According to RPBE + transition-state theory with a kT/h prefactor, a regular Hf-O bond near the interface of amorphous-SiO₂-supported orthorhombic Hf₀.₅Zr₀.₅O₂(100) (0.2 Å into the orthorhombic Hf0.5Zr0.5O2 from interface 1, total charge 0, reaction: among the atoms of Hf-O + HF, a step that breaks Zr-O, Hf-O, Hf-O, Hf-O, Si-O and F-H and forms Zr-O, Hf-O, Hf-O, Si-F and O-H) (remark: one path at one site in one model; a more direct path may be much lower; an end point may not be fully relaxed; the path dips below its end; not checked against measurements) has a log10(k_rev/s⁻¹) with zero-point energy correction at 125 °C of -8.7 and a log10(k_rev/s⁻¹) with zero-point energy correction at 400 °C of 0.4. According to RPBE + transition-state theory with a kT/h prefactor, a regular Si-Si bond adjacent to the SiO₂-on-relaxed-Si₀.₂₅Ge₀.₇₅(001) interface (0.7 Å into the Si0.25Ge0.75 from interface 2, total charge 0, reaction: Si-Si + NH3 → Si-NH2 + H-Si) (remark: one path at one site in one model; an end point may not be fully relaxed; not checked against measurements) has a log10(k_rev/s⁻¹) with zero-point energy correction at 125 °C of -11.5 and a log10(k_rev/s⁻¹) with zero-point energy correction at 400 °C of -1.3. According to HISS + transition-state theory with a kT/h prefactor, a Si dangling bond backed by two O and one Si near the SiO₂/Si(110) interface (1.4 Å into the amorphous SiO2 from interface 1, total charge 0, reaction: Si-F + H2O → Si-OH + HF) (remark: one path at one site in one model; a route with other bond changes is lower; the products have a lower arrangement; not checked against measurements) has a log10(k_rev/s⁻¹) with zero-point energy correction at 125 °C of 2.7 and a log10(k_rev/s⁻¹) with zero-point energy correction at 400 °C of 7.1. According to r2SCAN + transition-state theory with a kT/h prefactor, a Si dangling bond (backed by three Si, a centre of the Pb family) near the interface of SiO₂ on biaxially strained Si₀.₇₅Ge₀.₂₅(110) (in-plane lattice constant of Si) (0.7 Å into the Si0.75Ge0.25 from interface 2, total charge 0, reaction: Si-H + HF → Si-F + H2) (remark: one path at one site in one model; an end point may not be fully relaxed; the products have a lower arrangement; not checked against measurements) has a log10(k_rev/s⁻¹) with zero-point energy correction at 125 °C of -1.8 and a log10(k_rev/s⁻¹) with zero-point energy correction at 400 °C of 4.5. According to r2SCAN+rVV10 + transition-state theory with a kT/h prefactor, an O vacancy near the interface of amorphous SiO₂ on monolayer MoS₂ (8.0 Å into the amorphous SiO2 from interface 1, total charge 0, reaction: Si-Si + a free H atom → Si• + H-Si, or a bridge of H) (remark: one path at one site in one model; may include a change elsewhere in the stack; not checked against measurements) has a log10(k_rev/s⁻¹) with zero-point energy correction at 125 °C of -5.4 and a log10(k_rev/s⁻¹) with zero-point energy correction at 400 °C of 2.3. According to r2SCAN + transition-state theory with a kT/h prefactor, an undercoordinated C atom with three Si neighbours near the interface of 4H-SiC/SiO₂ on the polar faces of the 4H-SiC (0.8 Å into the 4H-SiC from interface 2, the C face, (000-1), of 4H-SiC against SiO2, total charge +1, reaction: C-H → bare C + H in a nearby bond) (remark: one path at one site in one model; the products have a lower arrangement; the same calculation in HSE06 missed its lab check) has a log10(k_rev/s⁻¹) with zero-point energy correction at 125 °C of 7.4 and a log10(k_rev/s⁻¹) with zero-point energy correction at 400 °C of 9.9. According to HSE06 + transition-state theory with a kT/h prefactor, a regular O atom near the interface of SiO2 on Si0.5Ge0.5(001) strained to Si (0.5 Å into the amorphous SiO2 from interface 1, total charge +1, reaction: H in a bond of the channel → H on the interface's O) (remark: one path at one site in one model; not checked against measurements) has a log10(k_rev/s⁻¹) with zero-point energy correction at 125 °C of -1.9 and a log10(k_rev/s⁻¹) with zero-point energy correction at 400 °C of 4.4. According to HISS + transition-state theory with a kT/h prefactor, an As dangling bond with one As, one Ga and one In back-bond near the Al₂O₃/As-terminated In₀.₅Ga₀.₅As(001) interface (1.4 Å into the In0.5Ga0.5As from interface 2, the lower As-terminated (001) face of In0.5Ga0.5As against Al2O3, total charge 0, reaction: As-H → H in one of that atom's back bonds) (remark: one path at one site in one model; the bonds that change differ from those named; not checked against measurements) has a log10(k_rev/s⁻¹) with zero-point energy correction at 125 °C of -7.3 and a log10(k_rev/s⁻¹) with zero-point energy correction at 400 °C of 1.2. According to r2SCAN + transition-state theory with a kT/h prefactor, the dangling orbital on indium coordinated by two P and one O in the vicinity of the interface that Al₂O₃ forms with the In-terminated (001) surface of InP (0.4 Å into the InP from interface 2, the lower cation-terminated (001) face of InP against Al2O3, total charge 0, reaction: In-H → H in one of that atom's back bonds) (remark: one path at one site in one model; the bonds that change differ from those named; the products have a lower arrangement; not checked against measurements) has a log10(k_rev/s⁻¹) with zero-point energy correction at 125 °C of 2.6 and a log10(k_rev/s⁻¹) with zero-point energy correction at 400 °C of 7.0. At the HISS + transition-state theory with a kT/h prefactor level, an As–As bonded As dangling bond with two further Ga back-bonds, close to the Al₂O₃-on-As-terminated GaAs(001) interface (1.6 Å into the GaAs from interface 2, the lower As-terminated (001) face of GaAs against Al2O3, total charge 0, reaction: As-H → H in one of that atom's back bonds) (remark: one path at one site in one model; the bonds that change differ from those named; not checked against measurements) shows a log10(k_rev/s⁻¹) with zero-point energy correction at 125 °C of -3.6 and a log10(k_rev/s⁻¹) with zero-point energy correction at 400 °C of 3.4. At the HISS + transition-state theory with a kT/h prefactor level, an intact Al-O bond near the interface of amorphous Al₂O₃ on single-layer MoS₂ (2.1 Å into the amorphous Al2O3 from interface 1, total charge 0, reaction: Al-O + H2 → Al-H + H-O) (remark: one path at one site in one model; may include a change elsewhere in the stack; the end differs between HSE06 and r2SCAN; not checked against measurements) shows a log10(k_rev/s⁻¹) with zero-point energy correction at 125 °C of -5.1 and a log10(k_rev/s⁻¹) with zero-point energy correction at 400 °C of 2.5. At the HSE06 + transition-state theory with a kT/h prefactor level, an O vacancy near the interface of amorphous Al2O3 on ZnO(11-20) (5.3 Å into the amorphous Al2O3 from interface 1, total charge +2, reaction: H in the O vacancy + H on a nearby anion → the vacancy + H2) (remark: one path at one site in one model; not checked against measurements) shows a log10(k_rev/s⁻¹) with zero-point energy correction at 125 °C of 1.9 and a log10(k_rev/s⁻¹) with zero-point energy correction at 400 °C of 6.6.